DFT results

Q: What does DFT-r2SCAN give for a (0 4 1) slab of orthorhombic MgCoB₄ [Pbam] (spin-unpolarized)?
A: The surface energy γ is 2.1 J/m2.

Q: What does DFT-r2SCAN give for a (1 0 2) slab of tetragonal LiZn₂AlS₄ [I-4]?
A: The surface energy γ is 0.6 J/m2.

Task: estimate the DFT-r2SCAN result for a (1 0 0) slab of monoclinic Cu₃Al [C2/m].
Answer: surface energy γ 1.5 J/m2

Q: What does DFT-r2SCAN give for a (3 2 1) slab of tetragonal Ag₂SiAs₂ [I-42d]?
A: The surface energy γ is 0.7 J/m2.

Task: estimate the DFT-r2SCAN result for a (1 1 -2) slab of monoclinic Bi₈SiF₆ [C2/c].
Answer: surface energy γ 0.1 J/m2

Task: estimate the r2SCAN+rVV10 result for a (0 1 1) slab of monoclinic TlSn₂Br₅ [P2₁/c].
Answer: surface energy γ 0.2 J/m2

Q: What does r2SCAN+U give for a (1 0 0) slab of monoclinic Y₂NiGeO₆ [P2₁/c]?
A: The surface energy γ is 1.6 J/m2.

Task: estimate the DFT-r2SCAN result for the (100) surface of spinel MgIn2O4 [Fd-3m].
Answer: surface energy γ 1.2 J/m2

Task: estimate the r2SCAN+rVV10 result for a (1 0 2) slab of orthorhombic NaAlS₂ [Pbca].
Answer: surface energy γ 0.7 J/m2

Q: What does r2SCAN+rVV10 give for a (1 0 0) slab of monoclinic Bi₄InS₇ [Cm]?
A: The surface energy γ is 0.3 J/m2.

Q: What does r2SCAN+D4 give for a (11-20) slab of hexagonal TiSe [P-6m2]?
A: The surface energy γ is 1.4 J/m2.

Q: What does r2SCAN+rVV10 give for a (0001) slab of rhombohedral GeSe [R-3m]?
A: The surface energy γ is 0.1 J/m2.